Simulation summary

Task: estimate the HSE03 result for palladium at the titanium position in delta-TiN (12.5% Pd substitution).
Answer: N(E) within ~0.4 eV of E<sub>F</sub> 0.363 states/eV per atom

Q: What does LDA give for phosphorus at the selenium position (site 2 of 3) in triclinic Pt<sub>5</sub>Se<sub>6</sub>Te<sub>4</sub> (P-1, No. 2) (sublattice concentration 1/12)?
A: The N(E) within ~0.4 eV of E<sub>F</sub> is 0.350 states/eV per atom.